Computed values

ωB97M-V//r2SCAN+rVV10 run on amorphous Si₃N₄ surface with 4.3 NH₂ nm⁻² and 4.3 NH nm⁻², reaction N-H* + HfCp(NMe2)3 → N-Hf(C5H5)(NMe2)2* + HNMe2 (HfCp(NMe2)3 = (cyclopentadienyl)tris(dimethylamido)hafnium) at a full inhibitor layer of CF3COOH (bound by CF3COOH + NH2* → C2O2F3* + NH3; 3.4 per nm²), 1.16 nm² surface unit cell (remark: not checked against measurements; from a constrained structure, not a true saddle; its edge-sharing tetrahedra may be unusually reactive; one patch of a glass that a learned potential made; the slab has a lower form) finished: transition-state energy (relative to the separated reactants) = 1.51 eV, activation barrier (from the adsorbed state) = 2.41 eV, shift of the transition-state energy by the inhibitor (inhibited less uninhibited surface, each at its best site) = 2.06 eV
optB88-vdW//r2SCAN+rVV10 run on Ru(0001) (clean surface), reaction HfCp(NMe2)3 → C11H22HfN3* + H* (by C-H scission; HfCp(NMe2)3 = (cyclopentadienyl)tris(dimethylamido)hafnium) at a full inhibitor layer of butylamine (bound by BuNH2 → C4H10N* + ½ H2; 2.5 per nm²), 1.57 nm² surface unit cell (remark: not checked against measurements; the inhibitors move aside, over an unknown barrier) finished: transition-state energy (relative to the separated reactants) = 0.36 eV, activation barrier (from the adsorbed state) = 1.45 eV, shift of the transition-state energy by the inhibitor (inhibited less uninhibited surface, each at its best site) = 2.54 eV, reaction energy (from the separated reactants to the adsorbed products) = -0.80 eV
optB88-vdW//r2SCAN+rVV10 run on bare TiN(100), reaction Ru(tmm)(CO)3 → Ru(tmm)(CO)2* + CO* (Ru(tmm)(CO)3 = tricarbonyl(trimethylenemethane)ruthenium) at a full inhibitor layer of trichloro(propyl)silane (bound by Si(nPr)Cl3 → SiC3H7Cl2* + Cl*; 1.7 per nm²), 1.78 nm² cell (remark: not checked against measurements; from a constrained structure, not a true saddle) finished: transition-state energy (relative to the separated reactants) = 0.30 eV, activation barrier (from the adsorbed state) = 1.50 eV, shift of the transition-state energy by the inhibitor (inhibited less uninhibited surface, each at its best site) = 0.87 eV
rev-vdW-DF2//r2SCAN+rVV10 run on W(110) (clean surface), reaction [C4H7O]* + Hf(OtBu)4 → OtBu* + [C4H7O]Hf(OtBu)3* (Hf(OtBu)4 = tetrakis(tert-butoxo)hafnium) at a full inhibitor layer of butanal (bound by butanal → C4H7O* + ½ H2; 4.0 per nm²), 1.48 nm² surface unit cell (remark: not checked against measurements; from a constrained structure, not a true saddle) finished: transition-state energy (relative to the separated reactants) = 4.44 eV, activation barrier (from the adsorbed state) = 5.04 eV
r2SCAN+rVV10 run on amorphous SiO₂ with 4.1 OH/nm², reaction [C7H17NO2Si]H* + MoCl5 → [C7H17NO2Si]MoCl4* + HCl at a full inhibitor layer of (3-aminopropyl)triethoxysilane (bound by APTES + H* → SiC7H18NO2* + C2H6O; 1.4 per nm²), less one molecule per cell,, 1.45 nm² surface unit cell (remark: not checked against measurements; an unconfirmed saddle; one patch of a glass that a learned potential made; the slab has a lower form) finished: transition-state energy (relative to the separated reactants) = 0.03 eV, activation barrier (from the adsorbed state) = 1.50 eV
rev-vdW-DF2//r2SCAN+rVV10 run on amorphous HfO₂ with 6.7 OH/nm², reaction Ru(tmm)(CO)3 → Ru(tmm)(CO)2* + CO (Ru(tmm)(CO)3 = tricarbonyl(trimethylenemethane)ruthenium) at a full inhibitor layer of butylphosphonic acid (bound by BuPO3H2 + OH* → PC4H10O3* + H2O; 3.3 per nm²), less one molecule per cell,, 1.19 nm² surface unit cell (remark: not checked against measurements; an unconfirmed saddle; one patch of a glass that a learned potential made) finished: transition-state energy (relative to the separated reactants) = 1.42 eV, activation barrier (from the adsorbed state) = 2.18 eV, shift of the transition-state energy by the inhibitor (inhibited less uninhibited surface, each at its best site) = 0.53 eV
r2SCAN+rVV10 run on hydrogenated amorphous silicon carbonitride (a-SiCN:H, 39 at.% H, Si₃₆N₂₂C₂₈H₅₄ cell), reaction Si-CH3 + HCl → Si-Cl + CH4 of one molecule with one Si-CH3 bond, averaged over 3 representative bonds (remark: barely checked against measurements; the glass is a bond-switching model; probably about 0.2 eV too low, to judge by coupled cluster on molecules; many such bonds gave no path; at some sites a higher saddle may lie on the way) finished: transition-state energy (relative to the free gas and the empty glass) = 1.18 eV, activation barrier (from the molecule's lowest state beside the bond) = 1.67 eV
rev-vdW-DF2//r2SCAN+rVV10 run on Cu(111) (clean surface), reaction [C2H3O2]* + HfCl4 → Cl* + [C2H3O2]HfCl3* at a full inhibitor layer of acetic acid (bound by AcOH → C2H3O2* + ½ H2; 6.7 per nm²), less one molecule per cell,, 1.48 nm² surface unit cell (remark: not checked against measurements; a higher saddle may lie on the way; from a constrained structure, not a true saddle) finished: transition-state energy (relative to the separated reactants) = -1.32 eV, activation barrier (from the adsorbed state) = 0.50 eV
rev-vdW-DF2//r2SCAN+rVV10 run on wurtzite CoO(0001) with 5.7 bridging OH per nm² (a model of cobalt's native oxide), reaction O-H* + Hf(NMe2)4 → O-Hf(NMe2)3* + HNMe2 (Hf(NMe2)4 = tetrakis(dimethylamido)hafnium) at a full inhibitor layer of aniline (bound by aniline + OH* → C6H6N* + H2O; 3.6 per nm²), 1.40 nm² cell (remark: not checked against measurements; this method nearly closes the oxide's gap) finished: transition-state energy (relative to the separated reactants) = 0.43 eV, activation barrier (from the adsorbed state) = 1.08 eV
r2SCAN+rVV10 run on amorphous Al2O3 with 7.2 OH per nm², reaction O-[C4H12NSi]* + MoCl5 → O-MoCl4* + [C4H12NSi]Cl at a full inhibitor layer of bis(dimethylamino)dimethylsilane (bound by SiMe2(NMe2)2 + H* → SiC4H12N* + C2H7N; 1.8 per nm²), less one molecule per cell,, 1.11 nm² cell (remark: not checked against measurements; an unconfirmed saddle; one patch of a glass that a learned potential made; other bonds change too; the slab has a lower form) finished: transition-state energy (relative to the separated reactants) = -0.87 eV, activation barrier (from the adsorbed state) = 0.84 eV
r2SCAN+rVV10 run on amorphous SiBCN with 8 at.% H (Si₂₈B₂₄N₅₄C₈H₁₀ model), reaction B-N + H2 → B-H + H-N of one molecule with one B-N bond, at one 1.44 Å bond picked for a low product, with the attacked B bonded to 2 N and 1 C, and the leaving N to 1 H and 2 B at angles of 104° and 114° to the bond (remark: barely checked against measurements; the glass is a bond-switching model; this glass's gap and easiest reactions may be those of defects; probably about 0.2 eV too low, to judge by coupled cluster on molecules; a higher saddle may lie on the way) finished: transition-state energy (relative to the free gas and the empty glass) = 1.49 eV, activation barrier (from the molecule's lowest state beside the bond) = 1.44 eV
HSE06-D3(BJ)//r2SCAN+rVV10 with a ωB97M-V cluster correction run on dimerized Ge(100)-(2×1) surface saturated with one H atom per dimer atom, reaction SiH4 → SiH3* + H*, 1.28 nm² surface unit cell (remark: r2SCAN+rVV10 missed its lab check on barriers) finished: transition-state energy (relative to the separated reactants) = 1.78 eV
PBE0-D3(BJ) on r2SCAN+rVV10 geometries run on carbon-doped oxide (SiCOH) with one CH3 for every three Si (amorphous Si₃₀C₁₀O₅₅H₃₀ model), reaction Si-CH3 + HCl → Si-Cl + CH4 of one molecule with one Si-CH3 bond, for one 1.84 Å Si–C bond selected for low product energy, attacked Si coordinated by 3 O and 1 C, leaving C by 3 H and 1 Si, at 111°, 111° and 111° to the breaking bond (remark: barely checked against measurements; the glass is a bond-switching model; probably about 0.2 eV too low, to judge by coupled cluster on molecules) finished: transition-state energy (relative to the free gas and the empty glass) = 1.91 eV, activation barrier (from the molecule's lowest state beside the bond) = 2.33 eV
rev-vdW-DF2 on r2SCAN+rVV10 geometries run on amorphous-phase ZrO₂, reaction Zr-O + NH3 → Zr-NH2 + H-O of one molecule with one Zr-O bond, at one 2.18 Å bond picked for a low product, with the attacked Zr bonded to 6 O, and the leaving O to 4 Zr at angles of 100°, 103° and 106° to the bond (remark: barely checked against measurements; a learned potential made the glass; other bonds change too; probably about 0.2 eV too low, to judge by coupled cluster on molecules; the search is unsure in glasses with a metal; the attacked bond doesn't fully break) finished: transition-state energy (relative to the free gas and the empty glass) = 1.69 eV, activation barrier (from the molecule's lowest state beside the bond) = 1.68 eV
optB88-vdW//r2SCAN+rVV10 run on amorphous TiO2 with 4.1 OH per nm², reaction O-H* + MoO2Cl2 → O-MoO2Cl* + HCl at a full inhibitor layer of 3-hexyne (bound by hexyne + H* → C6H11*; 2.7 per nm²), 1.46 nm² cell (remark: not checked against measurements; an unconfirmed saddle; one patch of a glass that a learned potential made) finished: transition-state energy (relative to the separated reactants) = -0.56 eV, activation barrier (from the adsorbed state) = 0.13 eV, shift of the transition-state energy by the inhibitor (inhibited less uninhibited surface, each at its best site) = 0.22 eV
rev-vdW-DF2 on r2SCAN+rVV10 geometries run on hydrogenated amorphous silicon nitride (SiN:H) with 20% H (modelled as Si44N62H26), reaction Si-H + HF → Si-F + H2 of one molecule with one Si-H bond, at one 1.47 Å bond picked as typical, with the attacked Si bonded to H at 1.47, N at 1.72, N at 1.75 and N at 1.85 Å, and the leaving H to 1 Si (remark: barely checked against measurements; the glass is a bond-switching model; probably about 0.2 eV too low, to judge by coupled cluster on molecules) finished: transition-state energy (relative to the free gas and the empty glass) = 1.23 eV
PBE0-D3(BJ) on r2SCAN+rVV10 geometries run on methylated silica glass (SiCOH) with three Si atoms for every two methyl groups (simulation cell Si₂₇C₁₈O₄₅H₅₄), reaction Si-O + HBr → Si-Br + H-O of one molecule with one Si-O bond, single typical site: bond length 1.61 Å, Si under attack with 4 O neighbors, departing O with 2 Si neighbors and a bond angle of 145° (remark: barely checked against measurements; the glass is a bond-switching model; probably about 0.2 eV too low, to judge by coupled cluster on molecules) finished: transition-state energy (relative to the free gas and the empty glass) = 1.22 eV, activation barrier (from the molecule's lowest state beside the bond) = 1.67 eV
optB88-vdW//r2SCAN+rVV10 run on a-MoO₃ with 4.1 OH/nm² (Mo native oxide model), reaction [C6H6N]* + MoCl5 → Cl* + [C6H6N]MoCl4 at a full inhibitor layer of aniline (bound by aniline + OH* → C6H6N* + H2O; 2.7 per nm²), less one molecule per cell,, 1.46 nm² surface unit cell (remark: not checked against measurements; a structure isn't fully relaxed; an inhibitor lifts off the surface, over an unknown barrier; from a constrained structure, not a true saddle; its electronic state is in doubt; one patch of a glass that a learned potential made) finished: transition-state energy (relative to the separated reactants) = -0.79 eV, activation barrier (from the adsorbed state) = 1.11 eV
PBE0-D3(BJ) on r2SCAN+rVV10 geometries run on hydrogenated amorphous silicon carbide (SiC:H) with 42% H (modelled as Si40C44H60), reaction Si-Si + H2 → Si-H + H-Si of one molecule with one Si-Si bond, lowest found in a search over such bonds (remark: barely checked against measurements; the glass is a bond-switching model; probably about 0.2 eV too low, to judge by coupled cluster on molecules) finished: transition-state energy (relative to the free gas and the empty glass) = 1.56 eV
r2SCAN+rVV10 run on bare Mo(110), reaction AlMe3 → C3H8Al* + H* (by C-H scission; AlMe3 = trimethylaluminium), 1.12 nm² cell (remark: this method missed its lab check on barriers; a lower path may exist) finished: transition-state energy (relative to the separated reactants) = -1.63 eV